First-principles data

DFT-r2SCAN predicts that Sc2Te3 (space group C2/c, No. 15) has a mean distance between the tellurium site and the 4 closest atoms of 2.925 Å.
r2SCAN+D3(BJ) gives LiTeO3F (space group C2/m, No. 12) a mean distance between the tellurium site and the 4 closest atoms of 1.817 Å.
DFT-r2SCAN predicts that Cd2Hg2ZnTe5 (space group Cm, No. 8) has a mean distance between the tellurium site and the 4 closest atoms of 2.805 Å.